a-Al2O3 with a surface OH coverage of 7.2 per nm², reaction MoCl5 → MoCl4* + Cl* at a full inhibitor layer of hexanethiol (bound by HexSH + OH* → C6H13S* + H2O; 4.5 per nm²), less one molecule per cell,, cell footprint 1.11 nm²; rev-vdW-DF2//r2SCAN+rVV10 (remark: not checked against measurements; in the adsorbed product the ligand only bridges to the surface; one patch of a glass that a learned potential made; the slab has a lower form); final-state energy with products adsorbed, relative to reactants at infinite separation -0.29 eV
free-standing (001) slab of polar orthorhombic (Pca21) HfO2 with 6 cation layers, polar axis ∥ c, 1×2 cell (52 Å²), OH⁻ adsorption on the (+) face and H⁺ adsorption on the (−) face, 1 each per cell; HSE06 on r2SCAN+rVV10 geometries (remark: not checked against measurements; sensitive to the arrangement of H); E_vac at the face with positive polarisation charge referenced to E_vac at the face with negative polarisation charge 0.80 eV
underdense amorphous InGaZnO4 of density 5.53 g/cm³, O atom (bonded to 1 In, 1 Ga and 1 Zn; 2.66 Å from the defect) at an O vacancy holding one H (charge -1; as H on metal; the missing O was bonded to 2 In, 1 Ga and 1 Zn; nearest metals Zn at 1.9 Å, Ga at 2.0 Å, In at 2.6 Å, In at 2.8 Å and Ga at 3.2 Å); r2SCAN (remark: such values missed their lab check; a learned potential made the glass; metals trap two of the electrons, and in HSE06 such forms are almost never as stable as charge +1); C_Q(¹⁷O) 5.79 MHz; quadrupolar asymmetry parameter η_Q 0.76
interstitial sulfur in the asymmetric Σ75 52.2° grain boundary (3 -4 0)/(2 -11 10) of body-centred cubic molybdenum, site 31 of 93, sorted from most to least stable with an ML potential, 0.67 solute atoms nm⁻²; r2SCAN (remark: not checked against measurements; the solute changed the boundary's structure); segregation energy vs. lowest-energy bulk site in Mo (E_seg < 0: bound) -1.52 eV
cyclo[C(CH2CH3)(SiI3)CHCHCHCH] adsorbed on Ni-terminated δ-Ni2Si(100) (axes b < a < c); rev-vdW-DF2; ΔZPVE on adsorption 0 eV; net atoms-in-molecules (AIM) charge of the adsorbate -0.25 e; ΔΦ upon adsorption (1 adsorbate per 1.57 nm²) -0.09 eV; highest harmonic vibrational frequency of the adsorbate 3088 cm-1
substitutional Cl at the O site in a-InGaZnO with In:Ga:Zn = 1:3:2, E_F = E_C, with ½Cl2 and ½O2 as reference states; HISS (remark: a learned potential made the glass; not checked against measurements; some of its traps are shallow in r2SCAN, and may ionise in a larger cell); σ of the defect formation energy E^f over all sampled sites for q = -1 0.59 eV
gaseous AsO, name: arsenic monoxide; ωB97M-V without VV10//ωB97X-D3(BJ) (remark: not checked against measurements); mean electronic polarisability at zero frequency 4.78 Å3
gaseous C3F6, name: hexafluoropropene; ωB97X-D3(BJ); lowest Hirshfeld (stockholder) charge at any one fluorine centre -0.07 e; most positive F net atomic charge by Hirshfeld partitioning -0.03 e; lowest Hirshfeld (stockholder) charge at any one carbon centre -0.03 e; most positive C net atomic charge by Hirshfeld partitioning 0.21 e